Computed values

We ran HSE06 on a titanium monovacancy in rutile (TiO2) (charge 0, spin 1, about C1 symmetry, nucleus: Ti with 6 O at 1.80 to 2.06 Å, 4.04 Å from the atom with the most spin) (remark: the state is in doubt) and found that its isotropic ⁴⁷Ti hyperfine coupling a is -0.34 MHz, its axial ⁴⁷Ti hyperfine coupling b (A∥ = a + 2b) is -0.10 MHz and its net spin on the atom (in its Voronoi cell) is 0.000 electrons.